{"formula": "Fe2 Ni1 Pd1", "sg": "P4/mmm, no. 123", "case": "+1.5% isotropic strain within the (001) plane", "xc": "DFT (PBEsol)", "magnetic moment per atom [Bohr magnetons per atom]": 1.63}
{"formula": "Co1 Mn1 Ni1 Pd1", "sg": "Pmm2, no. 25", "case": "-3% (001) biaxial strain, out-of-plane dimension fixed", "xc": "DFT (PBE)", "magnetic moment per atom [Bohr magnetons per atom]": 1.55}
{"formula": "Lu1 Mn2 V10", "sg": "Cmcm, no. 63", "xc": "DFT (PBE)", "magnetic moment per atom [Bohr magnetons per atom]": 0.00}
{"formula": "Cu₂CoSnSe₄ (copper cobalt tin selenide)", "sg": "Fmm2, no. 42", "case": "shear strain of +1.5% between the [100] and [010] directions", "xc": "DFT-LDA", "magnetic moment per atom [Bohr magnetons per atom]": 0.00}